{"formula": "rutile-type SiO2", "xc": "AM05", "hole effective mass (harmonic mean over directions) [m_0]": 1.242}
{"formula": "ZrGeO4", "sg": "Pmn2_1", "xc": "DFT-PBEsol", "hole effective mass (harmonic mean over directions) [m_0]": 1.766}